Calculated properties

tetragonal niobium trialuminide (NbAl₃) in I4/mmm, one P atom captured by the Al monovacancy, energetically preferred site on the Al sublattice by PBEsol on rescaled r²SCAN geometries (remark: not checked against measurements; includes the vacancy's move to another kind of site) => log10 of the vacancies per host atom needed to trap half of the P (100 °C) -77.4, log10 of the vacancies per host atom needed to trap half of the P (400 °C) -43.2, log10 of the vacancies per host atom needed to trap half of the P (800 °C) -27.3